formula; case; method; interatomic distance d_Mg–N from the defect Mg, averaged over 4 adjacent N atoms [Å]
GaN; pair made of Ga-site Ge and Ga-site Mg, charge 0, C1 symmetry; PBEsol at r2SCAN's lattice; 2.044